DFT results

PBEsol+DMFT run on Fe4HfMg (space group F-43m, No. 216), point defect Sc_{Hf}, site fraction 1/4 finished: largest persistent d-electron local moment in the paramagnet = 1.311 μ_B, maximum short-time (τ = 0) d-shell moment = 2.149 μ_B